Simulation summary

- the reaction RhO(hfac)* → Rh(hfac)* + O* on Rh(100), hfac: hexafluoroacetylacetonate: rev-vdW-DF2 rhodium-oxygen distance in the activated complex (bond being broken) 2.53 angstrom, imaginary frequency of the transition state (magnitude, rigid slab) 181 cm⁻¹, q_ads(TS), net Bader charge -1.59 e, zero-point energy contribution to the forward activation barrier -0.04 eV